GaO<sub>4</sub>Re [C2/m, monoclinic] | HSE06 | calculated lowest direct bandgap 1.13 eV | D<sub>calc</sub> 8.60 g/cm³ | decomposition energy ΔE<sub>d</sub> (compound minus competing phases) 30 meV per atom
Cl<sub>2</sub>Mg<sub>2</sub>O<sub>2</sub> [P-3m1, trigonal] | HSE06 | calculated lowest direct bandgap 5.39 eV
AgMg<sub>23</sub>O<sub>48</sub>ReW<sub>7</sub> [P1, triclinic] | r2SCANh | E<sub>f</sub> -2.61 eV per atom
KBa5BiZn3Ge5O19(O2) [P21] | HSE06 | calculated lowest direct bandgap 4.32 eV